Crystal & Space group & Theory & Result \\
\hline
C15H6F3NO6S & P-1, No. 2 & r2SCAN+rVV10 & quadrupole coupling size (S) 12.3 MHz; highest NQR line (S) 6.40 MHz \\
CrAu6Zn & P4/mmm & r²SCAN & quadrupole coupling size (Zn) 0.694 MHz; highest NQR line (Zn) 0.208 MHz \\
BaCuF4 & Cmc21 & r²SCAN & quadrupole coupling size (Cu) 114 MHz; highest NQR line (Cu) 57.3 MHz \\
VPdPt2 & P4/mmm & r²SCAN & quadrupole coupling size (Pd) 54.9 MHz; highest NQR line (Pd) 16.5 MHz \\
CrF3In & C2/m, No. 12 & r2SCAN+U+rVV10 & quadrupole coupling size (Cr) 25.2 MHz; highest NQR line (Cr) 13.4 MHz \\
BNiTa & Cmcm, No. 63 & r²SCAN & quadrupole coupling size (Ni) 9.56 MHz; highest NQR line (Ni) 4.79 MHz; field gradient Vzz (B) -0.11 ×10²¹ V/m²; field gradient's asymmetry (B) 0.43; quadrupole coupling size (B) 0.111 MHz; highest NQR line (B) 0.057 MHz \\
In2NbZr & P4/mmm, No. 123 & r²SCAN & quadrupole coupling size (Nb) 42.9 MHz; highest NQR line (Nb) 7.14 MHz; field gradient Vzz (In) -14.2 ×10²¹ V/m²; field gradient's asymmetry (In) 0.09; quadrupole coupling size (In) 265 MHz; highest NQR line (In) 44.2 MHz \\
LaAgAl & P-62m & r²SCAN & quadrupole coupling size (Al) 2.73 MHz; highest NQR line (Al) 0.806 MHz \\
AgBa2O6Ru & Pmmn, No. 59 & r²SCAN & quadrupole coupling size (Ru) 93.0 MHz; highest NQR line (Ru) 27.8 MHz \\
GaHfZr & Fmmm, No. 69 & r²SCAN & quadrupole coupling size (Zr) 45.2 MHz; highest NQR line (Zr) 13.5 MHz; field gradient Vzz (Ga) 7.44 ×10²¹ V/m²; field gradient's asymmetry (Ga) 0.25; quadrupole coupling size (Ga) 30.7 MHz; highest NQR line (Ga) 15.5 MHz \\
BaBiClO2 & Cmcm, No. 63 & r²SCAN & quadrupole coupling size (Bi) 430 MHz; highest NQR line (Bi) 70.8 MHz; field gradient Vzz (O) 6.02 ×10²¹ V/m²; field gradient's asymmetry (O) 0.78; quadrupole coupling size (O) 3.72 MHz; highest NQR line (O) 1.02 MHz \\
NiAs-type CrSb & P63/mmc & r²SCAN & quadrupole coupling size (Sb) 93.3 MHz; highest NQR line (Sb) 28.0 MHz \\